First-principles data

Task: estimate the HISS result for fluorine incorporated in place of oxygen in a low-density amorphous InGaZnO4 network (mass density 5.24 g/cm³) (first shell of the O site before the defect is introduced: Ga at 1.87 Å, In at 2.11 and 2.15 Å) (remark: a learned potential made the glass; not checked against measurements; one site in one model; in a larger cell the conduction band may take its electrons).
Answer: transition level ε(+/-) measured down from the CBM -0.49 eV